r2SCAN+rVV10 run on LiTeBr₄ (0 1 0) (Cccm, No. 66) finished: E_surf = 0.24 J m-2
r2SCAN+rVV10 run on Y₃SiN₂ (101̄0) (P6₃/mmc, No. 194) finished: E_surf = 1.21 J m-2
r2SCAN+rVV10 run on Zr3S (P42/n), (001) surface finished: E_surf = 1.90 J m-2
r2SCAN+U run on Mg₇NiO₈ (0 0 1) (P4/mmm, No. 123) finished: E_surf = 1.07 J m-2
r²SCAN run on BaSr4U3O14 (Cmce), (111) surface finished: E_surf = 0.86 J m-2
GGA-PBEsol run on Hf₄BN₂ (101̄7) (R3̄m, No. 166) finished: E_surf = 1.78 J m-2
r²SCAN run on CrB-type vanadium monoboride (0 1 0) finished: E_surf = 4.06 J m-2
r²SCAN run on Mg₃In₂Ge₃ (1 0 2) (Pnma, No. 62) finished: E_surf = 0.57 J m-2
r²SCAN run on HfZr (P-6m2), (21-30) surface finished: E_surf = 1.93 J m-2
r²SCAN run on spinel zinc gallate (1 0 0) (remark: may be polar) finished: E_surf = 1.89 J m-2
r2SCAN+rVV10 run on RbYSe₂ (0001) (R3̄m, No. 166) (remark: may be polar) finished: E_surf = 1.23 J m-2
r2SCAN+rVV10 run on Cs₃GeTe₃ (1 1 1̄) (C2/c, No. 15) finished: E_surf = 0.27 J m-2
r²SCAN run on Nb₃W₅ (1 1 0) (Im3̄m, No. 229) finished: E_surf = 3.09 J m-2
r²SCAN run on Zr₂Ni₃Si (112̄3) (P6₃/mmc, No. 194), spin-paired calculation finished: E_surf = 2.17 J m-2
r2SCAN+rVV10 run on BiScS₃ (0 0 1) (Pnma, No. 62) finished: E_surf = 0.30 J m-2
r²SCAN run on Magnéli phase tetravanadium heptoxide (0 1 1) finished: E_surf = 1.06 J m-2
r²SCAN run on Ta₃AlC₂ MAX phase (101̄2) finished: E_surf = 2.58 J m-2
r²SCAN run on Ca₃Au₄Ga₄ (0 1 1) (Immm, No. 71) finished: E_surf = 0.84 J m-2
r²SCAN run on Mg₂AlAsN₄ (1 1 0) (P1, No. 1) finished: E_surf = 1.63 J m-2
r2SCAN+rVV10 run on Ti₂V₂C₃ (3 1 1̄) (C2/m, No. 12) finished: E_surf = 2.41 J m-2
r²SCAN run on Sc₄Sb₃ (3 2 1) (I4̄3d, No. 220) finished: E_surf = 1.01 J m-2
r²SCAN run on Ag₂HgGeTe₂S₂ (0 0 1) (P1, No. 1) finished: E_surf = 0.22 J m-2
r²SCAN run on Th2MgGe2 (P4/mbm), (201) surface finished: E_surf = 1.18 J m-2
r²SCAN run on Nd₂HgO₄ (2 0 1) (C2/m, No. 12) finished: E_surf = 0.70 J m-2
r²SCAN run on Ba₂ReN₃ (0 1 0) (Cmce, No. 64) finished: E_surf = 0.42 J m-2
r²SCAN run on Heusler Ru₂TiSi (1 1 0) finished: E_surf = 2.70 J m-2
r2SCAN+rVV10 run on Mg3CdS4 (P-43m), (210) surface finished: E_surf = 0.96 J m-2
r²SCAN run on ordered Hf₀.₂₅Zr₀.₇₅O₂ (1̄ 1 1) (P1, No. 1) finished: E_surf = 1.37 J m-2
r²SCAN run on ordered UGe₁.₅Si₁.₅ (1 1 2) (Pmmm, No. 47) finished: E_surf = 1.04 J m-2
r²SCAN run on Mg₂Pt₃Sn₂ (112̄0) (R3m, No. 160) finished: E_surf = 0.94 J m-2
r2SCAN+rVV10 run on CuGeAsS (0001) (R3m, No. 160) finished: E_surf = 0.49 J m-2
r²SCAN run on InAl₂P₃ (1 3 2) (Imm2, No. 44) finished: E_surf = 0.92 J m-2